Relaxed structures from a DFT study of these cases:
- N on O's site with added F near the interface of amorphous SiO2 on amorphous InGaZnO4
- N on O's site near the interface of amorphous SiO2 on amorphous InGaZnO4

They can include metastable forms and reference structures, such as a clean host or a free molecule. Learned potentials proposed many of the starting structures, and made any amorphous part.

A periodic cell (FGa20In20NO149Si35Zn20, charge +6), relaxed in r2SCAN:
246
Lattice="11 0 0 0 11 0 0 0 26.3236" pbc="T T T"
Si 9.35 10.032 0.09
O 6.728 1.835 0.288
Zn 8.759 2.053 0.325
Zn 0.609 5.693 0.284
O 7.7 10.01 0.291
O 4.557 10.225 0.317
O 9.913 0.513 0.509
O 1.651 7.369 0.482
Ga 6.202 0.105 0.551
O 2.007 2.349 0.585
O 4.66 3.637 0.587
O 1.865 10.24 0.674
In 5.475 5.742 0.941
O 9.731 5.918 0.979
O 6.759 7.407 1.098
O 10.1 8.992 1.099
In 0.807 0.87 1.459
Ga 0.954 8.667 1.704
O 9.152 3.233 1.84
Zn 3.019 3.589 1.837
In 8.762 7.477 1.828
O 1.233 4.717 2.006
Zn 4.587 9.466 2.443
O 6.027 10.955 2.378
Ga 10.738 3.735 2.597
O 4.313 5.392 2.654
O 2.716 8.476 2.694
O 0.428 2.101 3.113
Zn 7.997 2.506 3.103
O 0.041 7.584 3.1
O 0.689 10.36 3.058
O 6.221 2.905 3.45
Zn 7.571 10.414 3.41
O 3.355 2.631 3.536
Zn 1.072 6.029 3.462
O 8.332 8.689 3.475
O 7.064 5.668 3.592
Zn 3.703 7.002 3.606
In 5.025 1.272 3.846
Ga 5.568 4.585 3.762
O 5.201 8.197 3.97
Ga 2.207 9.768 3.955
O 3.785 10.622 3.953
O 8.694 0.989 4.073
O 10.415 4.678 4.206
In 10.728 0.667 4.495
Zn 6.921 7.56 4.508
In 10.041 8.254 4.85
O 2.417 6.258 4.933
In 8.502 5.165 5.003
O 6.39 10.973 5.04
Ga 2.6 2.345 5.166
Zn 5.137 9.521 5.422
O 4.926 4.656 5.496
O 1.523 9.109 5.508
O 8.452 7.1 5.619
O 1.441 1.008 5.651
O 9.843 10.145 5.791
Zn 0.389 4.79 5.938
O 4.348 1.869 5.951
In 8.041 0.44 6.135
O 7.33 3.624 6.055
O 2.006 3.787 6.286
Ga 3.361 5.187 6.295
O 0.094 6.831 6.257
Ga 1.776 7.567 6.514
Ga 5.535 3.231 6.619
O 6.218 8.443 6.853
O 3.943 10.02 6.886
O 9.467 1.796 6.98
O 9.678 4.794 6.962
In 1.929 10.536 7.147
Ga 8.628 3.358 7.287
O 3.271 6.726 7.354
Ga 4.603 0.669 7.541
O 6.286 1.709 7.697
O 4.053 3.955 7.822
Zn 4.607 8.207 7.83
Zn 10.029 9.769 7.779
Ga 10.052 6.463 7.91
O 8.085 10.451 8.019
O 9.294 8.086 8.22
Ga 7.454 8.511 8.196
O 1.614 8.626 8.165
O 2.937 1.206 8.292
Zn 10.774 1.622 8.386
Ga 2.483 2.988 8.446
O 0.376 10.883 8.503
O 0.739 5.94 8.7
F 7.043 6.638 8.725
O 6.479 4.337 8.756
O 0.647 3.183 8.946
O 5.427 10.697 8.944
Ga 7.035 0.533 9.103
O 8.196 3.064 9.155
N 7.105 3.601 9.52
In 2.292 7.136 9.508
Zn 4.556 4.501 9.614
O 9.251 5.58 9.594
Ga 10.896 4.707 9.799
O 4.329 7.982 9.762
O 7.257 8.641 10.114
Zn 0.989 9.756 10.173
O 3.158 3.166 10.277
Ga 7.94 6.757 10.47
O 6.638 3.333 10.631
O 3.514 5.735 10.62
In 4.779 9.862 10.645
O 7.696 0.548 10.791
O 10.43 10.577 10.969
O 2.708 10.304 11.081
O 1.357 8.053 11.197
In 2.915 1.342 11.258
Ga 4.798 6.912 11.409
In 8.616 9.653 11.386
O 5.01 0.833 11.519
O 0.56 5.018 11.472
O 6.455 5.995 11.475
O 9.666 2.569 11.625
Zn 2.418 4.394 11.659
O 9.062 7.511 11.78
Ga 10.655 1.015 12.105
O 1.21 1.956 12.23
In 7.796 2.067 12.209
O 4.75 8.604 12.317
In 0.085 6.951 12.482
Zn 10.597 3.877 12.762
O 5.962 2.792 12.986
In 2.595 8.991 13.031
Si 5.099 1.374 13.084
O 4.313 5.964 13.115
O 7.573 9.583 13.247
In 6.044 4.875 13.324
O 3.571 1.67 13.402
O 9.829 0.077 13.515
O 2.335 4.348 13.612
O 2.005 7.013 13.645
O 9.988 5.524 13.677
Zn 8.514 7.898 13.782
O 10.411 8.467 13.825
O 5.872 0.261 13.939
Ga 5.753 9.224 13.854
O 1.307 10.349 13.868
Si 2.978 5.784 14.096
O 8.229 2.056 14.303
O 10.803 2.754 14.326
Si 10.799 9.971 14.289
In 1.856 2.319 14.354
Zn 7.827 0.138 14.498
O 6.553 7.626 14.476
O 4.039 9.252 14.696
Si 9.464 2.605 15.241
O 6.551 5.103 15.214
Si 9.743 5.495 15.298
O 8.639 6.696 15.55
O 3.48 5.752 15.615
O 9.091 4.09 15.745
Si 6.977 6.582 15.67
O 10.372 10.091 15.848
O 0.118 5.752 16.074
O 2.038 2.048 16.282
Si 4.045 9.642 16.306
O 9.765 1.591 16.445
O 5.468 10.412 16.456
O 7.932 10.808 16.541
O 2.79 10.537 16.709
Si 9.557 0.042 16.86
O 4.424 3.683 16.939
Si 3.581 5.055 17.1
O 6.526 7.066 17.107
O 4.183 8.328 17.206
Si 6.528 0.154 17.408
Si 2.472 0.994 17.395
O 6.281 1.749 17.397
O 2.065 4.838 17.608
Si 0.6 5.527 17.615
Si 4.979 2.563 17.979
Si 5.206 7.366 18.013
O 3.817 1.46 18.184
O 4.386 5.984 18.155
O 0.655 6.999 18.274
O 10.542 4.576 18.377
O 9.914 10.736 18.374
O 1.296 0.823 18.467
O 6.59 10.536 18.886
Si 10.897 0.728 19.239
O 10.056 2.101 19.282
O 5.412 3.272 19.36
O 5.807 8.038 19.358
Si 10.345 3.63 19.677
Si 1.17 7.423 19.739
O 2.658 8.065 19.656
Si 5.913 9.548 19.989
O 4.379 9.941 20.315
O 3.185 4.245 20.391
O 0.205 8.521 20.428
O 0.711 3.568 20.532
Si 4.751 3.981 20.643
O 9.111 4.189 20.581
O 0.181 0.143 20.699
O 1.251 6.106 20.666
O 5.422 5.435 20.945
Si 3.36 8.832 20.902
Si 1.775 4.636 21.052
O 6.686 9.63 21.398
Si 0.643 9.763 21.384
O 2.222 9.632 21.718
O 4.088 7.692 21.825
O 4.922 3.031 21.945
Si 8.807 3.965 22.143
Si 5.041 6.431 22.158
O 7.511 3.06 22.418
O 1.898 4.612 22.668
O 6.429 7.017 22.736
O 6.082 0.852 22.78
O 10.153 3.356 22.817
O 8.894 8.052 22.811
O 10.913 9.72 22.808
Si 6.78 10.402 22.832
Si 6.089 2.45 22.886
O 8.569 5.385 22.938
O 8.38 10.634 23.061
Si 7.941 6.841 23.233
O 4.352 5.504 23.33
Si 9.454 9.475 23.367
Si 2.928 4.924 23.846
O 6.137 9.626 24.111
O 5.757 2.884 24.434
Si 10.562 3.316 24.368
O 0.707 2.197 24.649
O 2.991 3.537 24.72
O 2.372 6.147 24.79
O 7.831 6.868 24.878
O 10.901 4.773 25.048
O 2.898 8.939 25.024
O 9.662 9.447 24.973
O 2.942 0.757 25.079
O 9.112 3.049 25.114
Si 2.21 2.229 25.276
In 6.339 8.258 25.55
In 8.779 5.128 25.645
Si 2.849 7.431 25.657
Si 3.064 10.329 25.86
Si 5.928 3.173 25.997
O 4.412 7.172 26.123
O 6.886 4.485 26.278

A periodic cell (FGa20In20NO149Si35Zn20, charge +4), relaxed in r2SCAN:
246
Lattice="11 0 0 0 11 0 0 0 26.3236" pbc="T T T"
Si 9.413 10.037 0.098
O 7.747 10.053 0.227
O 6.794 1.869 0.369
Zn 8.832 2.023 0.351
O 4.654 10.268 0.353
O 10.004 0.499 0.536
Zn 0.585 5.742 0.478
O 4.703 3.671 0.617
O 1.682 7.402 0.558
Ga 6.291 0.14 0.728
O 1.979 2.41 0.669
O 1.912 10.291 0.707
In 5.529 5.792 0.979
O 9.681 5.842 1.099
O 6.836 7.425 1.138
O 10.1 8.955 1.097
In 0.879 0.864 1.583
Zn 3.037 3.737 1.815
In 8.806 7.485 1.937
Ga 0.982 8.684 1.854
O 9.306 2.939 1.991
O 1.193 4.743 2.138
Zn 4.534 9.611 2.535
O 6.151 10.974 2.524
O 4.32 5.526 2.626
Ga 10.763 3.711 2.732
O 2.647 8.626 2.82
O 10.933 7.513 3.079
O 0.598 10.359 3.078
Zn 7.994 2.321 3.176
O 3.528 0.132 3.288
O 0.677 2.15 3.366
O 6.274 2.944 3.454
O 3.576 2.984 3.532
Zn 3.665 7.135 3.617
O 8.213 8.571 3.65
Ga 5.393 4.529 3.785
O 6.956 5.646 3.839
Zn 0.839 5.951 3.805
Zn 7.368 10.269 3.872
In 5.054 1.333 3.977
O 5.159 8.368 4.037
Ga 2.225 10.104 4.054
O 8.57 0.826 4.249
O 10.322 4.547 4.343
Ga 2.246 2.367 4.594
In 10.641 0.67 4.678
Zn 6.795 7.441 4.713
In 9.97 8.257 4.814
O 2.4 6.317 4.865
In 8.41 4.963 5.133
O 1.81 0.716 5.327
O 6.149 10.963 5.312
O 4.795 4.9 5.502
O 2.688 9.152 5.595
O 10.85 9.864 5.716
O 1.761 3.659 5.837
O 8.606 6.97 5.834
Zn 4.944 9.312 5.787
O 4.571 2.12 5.957
Ga 3.027 5.002 6.138
O 0.19 7.089 6.133
O 7.322 3.301 6.211
Zn 10.883 3.568 6.3
In 7.785 1.109 6.397
O 9.982 1.79 6.378
Ga 1.926 7.645 6.39
Ga 5.452 3.636 6.716
O 6.099 7.891 6.721
O 8.312 10.069 7.048
O 9.455 4.74 7.055
In 2.059 10.56 7.169
Ga 4.632 0.902 7.329
O 3.102 6.474 7.327
Ga 9.949 6.556 7.416
O 4.285 10.102 7.502
Zn 10.105 10.195 7.462
O 3.783 3.98 7.797
Zn 5.138 6.595 7.826
Ga 7.431 8.618 7.772
O 6.287 1.258 7.975
Ga 7.995 3.958 8.014
O 6.26 4.821 8.044
O 1.641 8.652 8.111
O 2.985 1.209 8.197
O 0.419 0.12 8.397
Zn 10.364 1.747 8.461
Ga 2.461 2.923 8.535
O 0.635 3.298 8.513
O 8.652 7.388 8.555
O 8.535 2.319 8.698
O 0.308 6.135 8.713
In 2.262 6.891 9.308
O 4.396 7.572 9.429
O 6.851 9.286 9.418
Ga 10.818 4.604 9.595
In 4.656 9.56 9.592
Zn 4.908 4.237 9.678
O 8.896 4.771 9.69
Ga 6.49 1.209 9.818
Zn 0.954 9.574 9.822
Ga 8.145 6.439 10.179
O 3.108 2.984 10.292
O 6.232 2.988 10.281
O 5.018 0.366 10.414
O 3.544 5.53 10.511
O 10.345 10.281 10.628
O 6.457 6.114 10.709
In 8.444 9.574 10.72
O 2.715 10.058 10.666
In 8.201 3.01 10.875
In 3.163 1.064 11.034
O 1.383 7.899 10.982
O 7.823 0.769 11.093
O 10.172 2.501 11.055
O 0.554 4.928 11.245
Ga 4.832 6.751 11.201
O 9.166 7.324 11.406
Ga 10.612 0.81 11.64
Zn 2.423 4.266 11.561
O 1.315 1.356 11.988
O 4.632 8.453 12.104
In 0.178 6.826 12.278
In 2.532 8.971 12.536
Zn 10.611 3.789 12.597
O 5.822 4.059 12.609
F 8.465 4.079 12.592
O 7.702 9.301 12.591
Zn 7.831 0.397 13.14
O 3.629 1.02 13.095
O 4.472 5.901 13.067
O 9.852 0.041 13.212
Ga 6.011 8.962 13.218
Zn 8.566 7.675 13.328
N 5.096 4.39 13.407
O 2.361 4.377 13.454
O 2.145 7.077 13.475
O 10.387 8.364 13.563
O 5.999 10.78 13.589
O 10.388 5.471 13.665
O 1.263 10.188 13.814
Si 3.007 5.773 13.946
In 1.711 1.427 14.04
O 10.836 2.518 14.044
Si 10.67 9.865 14.057
Si 4.713 0.557 14.2
O 6.674 7.54 14.214
O 8.13 1.934 14.453
O 3.935 10.247 14.897
O 5.16 1.832 15.01
Si 9.581 2.442 15.052
Si 9.873 5.414 15.186
O 6.509 5.055 15.26
O 8.696 6.547 15.321
In 6.65 3.078 15.469
O 3.452 5.781 15.503
Si 7.046 6.542 15.464
O 9.201 3.958 15.557
O 10.141 10.001 15.59
O 2.297 1.788 15.912
O 0.113 5.671 16.158
O 9.989 1.522 16.304
Si 4.051 9.932 16.503
Si 9.606 0.005 16.74
O 4.266 8.39 16.838
O 6.624 7.199 16.866
O 5.445 10.65 16.871
O 7.991 10.947 16.875
O 4.611 3.866 16.957
Si 3.64 5.2 17.001
O 2.769 10.54 17.25
Si 2.493 1.153 17.361
O 6.401 2.019 17.486
Si 6.644 0.356 17.636
O 2.177 4.852 17.607
Si 0.658 5.447 17.656
Si 5.31 7.54 17.757
O 4.459 6.184 18.004
Si 4.991 2.749 18.068
O 3.808 1.702 18.168
O 10.274 10.71 18.166
O 1.259 1.443 18.33
O 0.672 6.915 18.332
O 10.649 4.454 18.44
Si 0.008 0.813 19.111
O 5.87 8.324 19.072
O 6.576 10.923 19.182
O 9.977 2.034 19.398
O 5.438 3.378 19.461
O 2.665 8.003 19.707
Si 10.37 3.561 19.762
Si 1.169 7.372 19.788
Si 5.89 9.685 19.997
O 4.33 9.945 20.334
O 0.199 8.488 20.441
O 0.501 0.12 20.463
O 3.189 4.275 20.478
O 0.728 3.505 20.639
O 9.148 4.186 20.645
O 1.211 6.069 20.743
Si 4.753 4.042 20.757
Si 3.36 8.802 20.939
O 5.437 5.489 21.009
Si 1.764 4.614 21.147
Si 0.673 9.775 21.317
O 6.628 9.597 21.427
O 2.207 9.542 21.786
O 4.138 7.714 21.866
O 4.949 3.073 22.031
Si 8.833 3.991 22.215
Si 5.077 6.466 22.244
O 7.542 3.067 22.482
O 10.819 9.93 22.656
O 6.058 0.857 22.779
O 1.92 4.62 22.756
O 6.474 7.041 22.787
O 8.951 8.086 22.836
O 10.185 3.417 22.9
Si 6.721 10.384 22.861
Si 6.118 2.451 22.952
O 8.584 5.423 22.982
O 8.309 10.638 23.113
Si 7.984 6.893 23.293
O 4.379 5.524 23.39
Si 9.458 9.543 23.366
Si 2.945 4.979 23.934
O 6.066 9.575 24.092
O 5.806 2.86 24.502
Si 10.612 3.384 24.454
O 0.755 2.257 24.69
O 3.011 3.608 24.829
O 2.403 6.241 24.811
O 7.883 6.943 24.928
O 9.776 9.529 24.951
O 10.946 4.839 25.139
O 2.95 8.999 25.098
O 3.007 0.833 25.168
O 9.163 3.098 25.19
Si 2.237 2.28 25.369
In 6.362 8.352 25.646
In 8.805 5.184 25.691
Si 2.875 7.491 25.733
Si 3.133 10.389 25.943
Si 5.98 3.187 26.065
O 4.447 7.215 26.169
O 6.923 4.518 26.302

A periodic cell (FGa20In20NO149Si35Zn20, charge +4), relaxed in r2SCAN:
246
Lattice="11 0 0 0 11 0 0 0 26.3236" pbc="T T T"
Si 9.381 10.002 0.076
O 7.719 10.016 0.239
Zn 8.809 1.987 0.316
O 6.776 1.845 0.368
Zn 0.572 5.726 0.441
O 4.618 10.255 0.359
O 9.975 0.464 0.514
O 1.937 2.389 0.647
O 4.679 3.633 0.589
O 1.673 7.386 0.561
Ga 6.266 0.113 0.71
O 1.884 10.269 0.702
In 5.495 5.757 0.929
O 9.668 5.796 1.095
O 6.802 7.39 1.115
O 10.084 8.923 1.069
In 0.835 0.849 1.559
Zn 3.03 3.688 1.794
Ga 0.983 8.676 1.837
In 8.779 7.454 1.896
O 9.314 2.905 1.955
O 1.196 4.729 2.114
Zn 4.528 9.609 2.532
O 6.143 10.975 2.514
O 4.329 5.517 2.613
Ga 10.75 3.714 2.696
O 2.646 8.622 2.824
O 10.948 7.491 3.046
Zn 7.991 2.31 3.136
O 0.595 10.353 3.066
O 3.537 0.129 3.303
O 0.666 2.151 3.349
O 6.287 2.946 3.474
O 3.579 2.971 3.529
Zn 3.687 7.133 3.61
O 8.216 8.553 3.617
Ga 5.409 4.54 3.775
O 6.971 5.65 3.833
Zn 0.892 5.947 3.753
Zn 7.378 10.256 3.83
In 5.06 1.332 3.986
O 5.169 8.372 4.043
Ga 2.223 10.104 4.05
O 8.573 0.821 4.226
O 10.312 4.543 4.318
Ga 2.227 2.368 4.571
In 10.643 0.665 4.656
Zn 6.806 7.446 4.706
In 9.982 8.233 4.764
O 2.417 6.319 4.862
In 8.406 4.958 5.136
O 1.803 0.721 5.323
O 6.183 10.948 5.302
O 4.822 4.91 5.496
O 2.718 9.174 5.601
O 10.829 9.852 5.669
O 1.764 3.673 5.811
O 8.626 6.961 5.816
Zn 4.964 9.329 5.794
O 4.656 2.115 5.98
Ga 3.048 5.003 6.144
O 0.205 7.113 6.12
O 7.367 3.3 6.242
Zn 10.878 3.612 6.181
O 9.99 1.829 6.337
In 7.787 1.09 6.354
Ga 1.939 7.665 6.38
Ga 5.481 3.66 6.726
O 6.128 7.915 6.726
O 9.496 4.747 7.069
O 8.336 10.101 7.099
In 2.134 10.589 7.176
O 3.12 6.504 7.316
Ga 4.697 0.934 7.385
Ga 9.958 6.576 7.394
Zn 10.154 10.145 7.436
O 4.35 10.131 7.535
O 3.807 4.013 7.764
Zn 5.114 6.663 7.82
Ga 7.435 8.654 7.802
O 6.365 1.311 8.024
Ga 8.053 3.949 8.027
O 6.319 4.828 8.058
O 1.662 8.689 8.108
O 3.031 1.243 8.199
Zn 10.473 1.769 8.325
O 0.453 0.113 8.356
O 8.643 7.38 8.534
Ga 2.553 2.956 8.605
O 0.714 3.293 8.645
O 0.33 6.186 8.683
O 8.697 2.382 8.788
In 2.283 6.948 9.3
O 4.428 7.622 9.445
O 6.895 9.288 9.473
Ga 10.88 4.674 9.6
Zn 5.13 4.378 9.726
In 4.696 9.598 9.665
O 8.954 4.816 9.771
Zn 0.989 9.667 9.84
Ga 6.54 1.255 9.872
Ga 8.127 6.484 10.165
O 3.261 2.982 10.331
O 5.061 0.422 10.449
O 6.389 3.052 10.353
O 3.611 5.56 10.405
O 6.447 6.059 10.728
In 8.51 9.645 10.749
O 2.741 10.118 10.717
O 10.4 10.413 10.676
In 8.354 3.002 10.877
O 1.367 7.947 10.966
O 7.887 0.807 11.108
In 3.233 1.105 11.169
O 0.676 5.006 11.212
Ga 4.832 6.765 11.268
O 9.134 7.399 11.389
Zn 2.573 4.346 11.489
O 10.165 2.642 11.554
Ga 10.655 0.869 11.798
O 1.377 1.381 12.09
O 4.647 8.538 12.058
In 0.138 6.848 12.251
In 2.529 8.942 12.531
O 7.723 9.392 12.606
O 5.643 3.719 12.768
Zn 0.245 3.827 12.826
O 4.367 5.981 12.992
Zn 7.848 0.451 13.203
O 3.727 1.211 13.218
Ga 6.012 9.046 13.194
O 9.895 0.032 13.312
Zn 8.535 7.741 13.344
O 2.252 4.43 13.378
O 10.243 5.416 13.549
O 2.054 7.101 13.5
N 5.075 4.201 13.589
O 10.375 8.347 13.589
O 6.005 10.833 13.619
Si 2.988 5.808 13.896
O 1.288 10.13 13.869
O 6.631 7.576 14.118
Si 10.686 9.829 14.128
In 1.795 1.275 14.18
O 0.03 2.479 14.198
Si 4.801 0.672 14.318
O 8.219 2.043 14.322
O 6.501 4.998 14.79
Si 9.655 2.421 15.029
O 3.931 10.389 14.97
O 5.404 1.893 15.1
Si 9.814 5.423 15.122
O 8.594 6.51 15.234
Si 6.93 6.471 15.303
O 3.432 5.696 15.449
O 9.276 3.939 15.501
O 10.169 9.95 15.661
In 6.868 3.163 15.763
O 2.393 1.788 16.007
O 0.054 5.758 16.074
O 9.915 1.485 16.307
Si 4.002 9.923 16.549
O 6.43 7.046 16.705
O 4.165 8.354 16.786
O 7.938 10.894 16.829
Si 9.555 10.971 16.765
O 4.535 3.789 16.979
Si 3.563 5.11 16.964
O 5.41 10.547 16.985
F 7.342 4.303 17.308
O 2.729 10.52 17.321
Si 2.49 1.139 17.465
O 2.069 4.792 17.507
O 6.337 1.882 17.643
Si 0.586 5.463 17.579
Si 6.631 0.265 17.698
Si 5.201 7.454 17.684
O 4.312 6.138 17.976
Si 4.977 2.716 18.127
O 10.185 10.716 18.213
O 3.77 1.686 18.309
O 0.666 6.912 18.287
O 1.197 1.419 18.357
O 10.56 4.496 18.371
O 5.83 8.205 18.996
Si 10.923 0.838 19.135
O 6.695 10.739 19.214
O 9.904 2.076 19.365
O 5.397 3.407 19.496
Si 10.29 3.61 19.7
Si 1.141 7.374 19.747
O 2.652 7.968 19.69
Si 5.901 9.54 19.966
O 4.347 9.88 20.27
O 0.186 8.526 20.362
O 0.377 0.167 20.516
O 3.144 4.323 20.505
O 0.664 3.552 20.565
O 9.094 4.223 20.627
O 1.142 6.101 20.744
Si 4.708 4.064 20.776
Si 3.339 8.792 20.906
Si 1.694 4.639 21.127
O 5.41 5.503 21.051
Si 0.639 9.785 21.285
O 6.571 9.445 21.439
O 2.192 9.589 21.709
O 4.088 7.723 21.887
O 4.892 3.074 22.044
Si 8.78 3.97 22.185
Si 5.017 6.469 22.278
O 7.501 3.028 22.449
O 6.03 0.81 22.676
O 1.823 4.612 22.746
O 10.82 9.832 22.657
O 8.898 8.04 22.808
Si 6.694 10.338 22.81
Si 6.077 2.402 22.906
O 10.139 3.397 22.866
O 6.394 7.017 22.91
O 8.51 5.38 22.992
O 8.291 10.598 23.019
Si 7.94 6.858 23.307
Si 9.424 9.498 23.323
O 4.291 5.512 23.392
Si 2.859 4.96 23.917
O 6.067 9.613 24.114
Si 10.573 3.35 24.415
O 5.778 2.76 24.479
O 0.713 2.219 24.662
O 2.953 3.588 24.809
O 2.329 6.219 24.816
O 7.911 6.932 24.947
O 9.704 9.508 24.918
O 10.913 4.797 25.121
O 2.923 8.98 25.088
O 2.971 0.81 25.158
O 9.128 3.061 25.157
Si 2.191 2.254 25.345
In 6.35 8.318 25.61
In 8.786 5.143 25.677
Si 2.846 7.47 25.715
Si 3.105 10.369 25.935
Si 5.952 3.143 26.027
O 4.423 7.183 26.125
O 6.883 4.487 26.241

A periodic cell (FGa20In20NO149Si35Zn20, charge +4), relaxed in r2SCAN:
246
Lattice="11 0 0 0 11 0 0 0 26.3236" pbc="T T T"
Si 9.397 10.015 0.096
O 7.735 10.034 0.243
O 6.788 1.852 0.347
Zn 8.829 2.003 0.326
O 4.642 10.246 0.338
O 9.998 0.477 0.521
Zn 0.574 5.717 0.451
O 1.67 7.383 0.546
O 1.964 2.385 0.641
O 4.69 3.644 0.585
Ga 6.277 0.127 0.705
O 1.908 10.267 0.691
In 5.515 5.768 0.948
O 9.667 5.816 1.061
O 6.798 7.416 1.138
O 10.09 8.938 1.095
In 0.871 0.835 1.565
Zn 3.038 3.693 1.799
Ga 0.983 8.659 1.838
In 8.785 7.455 1.887
O 9.312 2.914 1.968
O 1.193 4.707 2.109
Zn 4.534 9.59 2.516
O 6.145 10.965 2.504
O 4.329 5.491 2.609
Ga 10.773 3.671 2.712
O 2.653 8.6 2.806
O 10.95 7.464 3.034
Zn 7.999 2.293 3.15
O 0.606 10.324 3.064
O 3.53 0.111 3.286
O 0.683 2.111 3.356
O 6.282 2.916 3.453
O 3.575 2.955 3.53
Zn 3.688 7.114 3.593
O 8.222 8.538 3.613
Ga 5.406 4.507 3.769
O 6.966 5.618 3.819
Zn 0.873 5.919 3.764
Zn 7.385 10.239 3.814
In 5.062 1.302 3.972
O 5.169 8.356 4.017
Ga 2.233 10.07 4.046
O 8.591 0.794 4.212
O 10.335 4.495 4.332
Ga 2.249 2.312 4.584
In 10.649 0.62 4.669
Zn 6.814 7.422 4.672
O 2.435 6.258 4.821
In 9.989 8.204 4.754
In 8.416 4.918 5.11
O 1.803 0.666 5.323
O 6.191 10.924 5.28
O 4.828 4.857 5.503
O 2.724 9.119 5.584
O 10.841 9.804 5.684
O 1.774 3.598 5.847
O 8.648 6.913 5.783
Zn 4.967 9.312 5.778
O 4.607 2.063 5.958
Ga 3.043 4.942 6.108
O 0.228 7.036 6.064
O 7.386 3.242 6.189
Zn 10.879 3.544 6.22
In 7.781 1.053 6.342
O 9.989 1.765 6.366
Ga 1.949 7.607 6.355
Ga 5.497 3.568 6.699
O 6.158 7.88 6.656
O 9.488 4.703 7.054
O 8.333 10.084 7.068
In 2.107 10.517 7.178
O 3.089 6.41 7.283
Ga 4.652 0.909 7.4
Ga 9.991 6.525 7.351
O 4.339 10.105 7.511
Zn 10.148 10.069 7.452
Zn 5.137 6.562 7.667
O 3.827 3.939 7.794
Ga 7.438 8.627 7.759
O 6.32 1.374 7.996
Ga 8.05 3.904 8.004
O 6.318 4.748 7.999
O 1.625 8.624 8.077
O 2.968 1.199 8.171
O 0.433 0.04 8.392
Zn 10.415 1.681 8.373
O 8.727 7.413 8.469
Ga 2.494 2.91 8.559
O 0.658 3.231 8.622
O 0.342 6.115 8.665
O 8.645 2.347 8.82
O 4.407 7.6 9.2
In 2.267 6.925 9.272
O 6.883 9.271 9.412
Zn 5.007 4.246 9.626
Ga 10.879 4.619 9.605
In 4.695 9.562 9.667
O 8.976 4.784 9.754
Ga 6.481 1.282 9.86
Zn 0.951 9.633 9.915
Ga 8.242 6.502 10.078
O 4.955 0.459 10.304
O 3.179 2.968 10.299
O 6.298 3.053 10.419
O 3.643 5.569 10.443
O 6.542 6.075 10.457
O 10.334 10.423 10.693
In 8.424 9.687 10.753
O 2.725 10.062 10.762
In 8.268 3.024 10.91
Ga 4.974 6.82 10.882
O 1.373 7.904 10.966
O 7.78 0.801 11.135
In 3.141 1.077 11.138
O 0.663 4.951 11.229
O 9.183 7.403 11.353
Zn 2.566 4.327 11.495
O 10.071 2.617 11.589
O 4.82 8.459 11.714
Ga 10.592 0.852 11.854
O 1.31 1.399 12.127
In 0.133 6.809 12.26
In 2.638 8.836 12.572
O 7.576 9.346 12.575
Zn 0.208 3.764 12.83
O 6.224 4.547 12.779
O 3.68 1.087 13.148
O 4.441 5.745 13.07
Zn 7.732 0.334 13.231
Zn 8.518 7.762 13.247
Ga 5.859 8.862 13.266
O 9.814 10.968 13.334
O 2.253 4.277 13.404
N 5.21 4.562 13.362
O 2.07 6.911 13.385
O 10.199 5.377 13.591
O 10.344 8.294 13.629
O 1.254 10.085 13.841
O 5.918 10.684 13.78
Si 2.925 5.653 13.948
O 6.774 7.402 14.092
F 4.159 8.509 14.069
Si 10.664 9.791 14.14
In 1.794 1.222 14.225
O 10.964 2.445 14.226
Si 4.725 0.643 14.309
O 8.17 1.997 14.328
O 5.273 1.942 15
Si 9.6 2.403 15.061
Si 9.836 5.387 15.181
O 3.706 10.694 15.18
In 6.748 3.157 15.484
O 6.488 5.12 15.509
O 3.374 5.697 15.482
O 8.724 6.529 15.483
Si 7.078 6.594 15.501
O 9.166 3.921 15.556
O 10.18 9.954 15.69
O 2.182 1.877 16.085
O 0.161 5.586 16.067
O 9.857 1.496 16.355
O 6.545 7.466 16.738
Si 3.927 10.077 16.671
Si 9.563 10.966 16.797
O 4.109 8.508 16.91
O 7.944 10.874 16.894
O 4.581 3.862 16.983
Si 3.638 5.198 17.004
O 5.384 10.675 17.019
Si 2.422 1.249 17.532
O 6.405 2.025 17.52
O 2.667 10.626 17.503
O 2.178 4.887 17.646
Si 0.651 5.455 17.61
Si 6.639 0.365 17.693
Si 5.249 7.654 17.701
O 4.49 6.237 17.911
Si 5.002 2.771 18.096
O 10.232 10.755 18.237
O 3.782 1.774 18.283
O 0.648 6.94 18.26
O 10.61 4.492 18.399
O 1.195 1.551 18.509
O 5.848 8.353 19.052
Si 10.915 0.877 19.198
O 6.627 10.942 19.248
O 9.874 2.103 19.437
O 5.475 3.433 19.468
Si 10.325 3.628 19.743
Si 1.162 7.404 19.715
O 2.663 8.028 19.656
Si 5.895 9.693 20.004
O 4.334 9.97 20.329
O 0.194 8.525 20.366
O 3.185 4.293 20.469
O 0.345 0.17 20.566
O 0.695 3.559 20.601
O 9.133 4.29 20.646
O 1.213 6.107 20.681
Si 4.751 4.068 20.754
Si 3.345 8.827 20.898
O 5.425 5.518 21.018
Si 1.749 4.65 21.105
Si 0.637 9.779 21.305
O 6.609 9.556 21.445
O 2.189 9.585 21.722
O 4.099 7.735 21.848
O 4.933 3.083 22.02
Si 8.811 4.008 22.2
Si 5.034 6.489 22.244
O 7.531 3.064 22.435
O 6.065 0.854 22.74
O 1.878 4.648 22.72
O 10.839 9.814 22.689
O 6.418 7.048 22.84
O 8.906 8.06 22.828
Si 6.112 2.446 22.918
O 10.164 3.418 22.87
Si 6.727 10.382 22.852
O 8.531 5.403 23.033
O 8.324 10.625 23.08
Si 7.936 6.885 23.314
O 4.331 5.532 23.375
Si 9.443 9.505 23.361
Si 2.902 4.97 23.907
O 6.08 9.616 24.116
Si 10.595 3.355 24.422
O 5.808 2.844 24.474
O 0.736 2.225 24.657
O 2.979 3.588 24.786
O 2.365 6.218 24.809
O 7.863 6.946 24.95
O 9.734 9.494 24.95
O 2.995 0.811 25.146
O 10.934 4.804 25.118
O 2.939 8.977 25.078
O 9.146 3.065 25.156
Si 2.217 2.257 25.339
In 8.793 5.158 25.648
In 6.332 8.346 25.64
Si 2.855 7.47 25.716
Si 3.123 10.368 25.921
Si 5.972 3.167 26.036
O 4.429 7.191 26.145
O 6.913 4.498 26.281
